Ca₂NiF₆ in P4₂/mnm by HSE06 hybrid DFT => sizes of the largest moments within atomic spheres (Ni) 1.77 μB
CaAu₂In₅ in Immm by r2SCAN meta-GGA => computed band gap with spin-orbit coupling 0.00 eV
MgV(CO₃)₂ in R3̄ by r²SCAN+U => net moment 0.00 μB per atom
KSb in P212121 by r²SCAN+rVV10 => mean Bader charge (K) 0.76 e, mean Bader charge (Sb) -0.76 e
PuWO₆ in R3̄ by r2SCAN meta-GGA => net moment 0.00 μB per atom
Ba₂LaSnS₅ in Cmc2₁ by HSE06 hybrid DFT => computed band gap with spin-orbit coupling 0.00 eV
Y2Fe7 in R-3m by r²SCAN + spin-orbit coupling => spin magnetisation 1.33 T
PtTi3N2 in P63/mmc by r2SCAN meta-GGA => interband ε2 (0.5 eV) 87, interband ε2 (0.75 eV) 66, interband ε2 (1 eV) 48, interband ε2 (1.25 eV) 38, interband ε2 (1.5 eV) 28, interband ε2 (2 eV) 17
Ca₂PdAuAs₂ in P6̄m2 by r2SCAN meta-GGA => colour CIELAB (L*) 69, colour CIELAB (a*) -4, colour CIELAB (b*) 1, colour CIELAB (C*) 4
SrHgAs₂O₇ in P1̄ by r2SCAN meta-GGA => energy of formation -1.66 eV per atom
Ag2PO3F in C2/c by r2SCAN meta-GGA => electrons per atom (filled shells, Ag 4d) 9.9, band centre from the valence band top (filled shells, Ag 4d) -1.72 eV, electrons per atom (filled shells, P 3p) 1.1, band centre from the valence band top (filled shells, P 3p) -6.31 eV, electrons per atom (filled shells, O 2p) 5.0, band centre from the valence band top (filled shells, O 2p) -4.03 eV
K₂TlInI₄ in P2/m by r²SCAN+rVV10 => hole mass (at 12° from the normal to the ab plane) 1.2 m_e, hole mass (along b) 4.2 m_e, hole mass (at 12° from a) 4.5 m_e
BaAu₆Ga₂Ge₂ in P1̄ by r2SCAN meta-GGA => computed band gap with spin-orbit coupling 0.00 eV
Rb₄NaTl₃Br₈ in R3̄m by HSE06 hybrid DFT => computed band gap with spin-orbit coupling 4.04 eV
NbMo3 in P4/mmm by r2SCAN meta-GGA => mean Bader charge (Nb) 0.66 e, mean Bader charge (Mo) -0.22 e
KTlV₂Br₈ in R3̄ by r²SCAN+U+rVV10 shifted to the HSE06 gap => onset of direct absorption at 1 per μm 3.30 eV, computed onset above band gap 0.00 eV, onset of direct absorption at 10 per μm 3.36 eV, direct absorption at 589 nm 0.00 per μm, efficiency of an ideal solar cell 0.5 μm thick by direct absorption 1.6 %
TaNbFe in Ima2 by r2SCAN meta-GGA => states at the Fermi level 0.81 per eV per atom
MgGa₃Sn in Pmmn by r2SCAN meta-GGA => width of hyperbolic range 0.00 eV, mean interband ε2 from 800 to 2500 nm 82
Sr₂YZrO₆ in P2₁/c by r2SCAN meta-GGA => net moment 0.10 μB per atom
RhIrCuSn in F4̄3m by r2SCAN meta-GGA => permittivity at 633 nm (ε1) -1.8, permittivity at 633 nm (ε2) 19
Y6Ge2SbTe3 in C2/m by r²SCAN+rVV10 => daylight through a 10 nm film 40 %, width of hyperbolic range 0.00 eV, mean interband ε2 from 800 to 2500 nm 3.2
Sc₂Zr in Cmcm by r2SCAN meta-GGA => mean Bader basin volume (Sc) 16.1 Å³, mean Bader basin volume (Zr) 40.2 Å³
ThZn₃Ga in I4mm by r2SCAN meta-GGA => states at the Fermi level 0.30 per eV per atom
AgHIBr in R3m by r²SCAN+rVV10 => energy above hull 86 meV/atom, cohesive energy 2.29 eV/atom, density 4.39 g/cm³, formation energy with spin-orbit coupling -0.172 eV/atom